At the DFT-LDA level, the SnSSe/PtSe<sub>2</sub> heterobilayer (SnSSe on top, ordered Se-Sn-S from the bottom) under interlayer sliding from AbC AcB to AbC BaC stacking (stacking written from the bottom layer up, anion sites capitalized, lattice mismatch fully accommodated by strain) (remark: not checked against measurements; rough, as the gap is nearly or fully closed; the LDA lacks long-range dispersion) shows an E<sub>b</sub> (AbC BaC stacking) of 13.03 meV Å⁻².
According to GGA-PBEsol, the band of the bend of NH bonded to Al and Hf (mixed with the rock of NH2 bonded to Al; the lower in wavenumber of 2 such; one mode per cell) at the reacting site after the step N-H* + Hf(NMe2)4 → N-Hf(NMe2)3* + HNMe2 on (NH<sub>2</sub> + H)/AlN(10-10) at full coverage (one NH<sub>2</sub> atop each surface Al, one H atop each surface N) (A<sub>cell</sub> = 0.9 nm²) (remark: not checked against measurements; the product may have lower forms; rough, from few k-points) has an IR intensity per cell summed over both in-plane directions of 33 km/mol.